When Cd2Mn3O8 [C2/m] is calculated with r2SCAN+U, the volumetric swelling on hydrogen uptake is 7.1 %, the mean binding energy of hydrogen in the interstices is 0.91 eV atom⁻¹, the hydrogen uptake in atoms per formula unit is 2, the decomposition energy after filling with hydrogen (negative if stable) is 7 meV/atom and the mean binding energy of the H atoms taken up on filling is 0.91 eV.